Simulation summary

Ba2 La1 O6 Ta1 in C2/m (-2% biaxial strain in the (001) plane) was studied in r2SCAN, where its unit-cell edge length a equals 10.32 Å, its unit cell dimension b equals 5.973 Å, its lattice parameter c equals 6.207 Å, its density equals 7.225 g cm⁻³, its average nearest-neighbor distance equals 2.182 Å and its shortest O–neighbor distance in the first coordination shell equals 1.993 Å.
Within r2SCAN, Al1 As1 In2 Sb2 in P3m1 (+2% biaxial strain in the (0001) plane) is found to have a unit-cell edge length a of 4.526 Å, a lattice parameter c of 21.55 Å, a density of 4.996 g cm⁻³, an average nearest-neighbor distance of 2.685 Å, a shortest In–neighbor distance in the first coordination shell of 2.655 Å and a longest In–X distance (X = first-shell neighbor) of 2.842 Å.
Al1 Be2 Cu1 Te4 in I-42m was studied in r2SCAN, where its unit-cell edge length a equals 5.839 Å, its lattice parameter c equals 11.73 Å, its density equals 5.138 g cm⁻³, its average nearest-neighbor distance equals 2.506 Å, its shortest Te–neighbor distance in the first coordination shell equals 2.479 Å and its longest Te–X distance (X = first-shell neighbor) equals 2.620 Å.
Within r2SCAN, Rh2 Sn1 Y1 in I4/mmm is found to have a unit-cell edge length a of 4.498 Å, a lattice parameter c of 7.118 Å, a density of 9.534 g cm⁻³ and an average nearest-neighbor distance of 2.868 Å.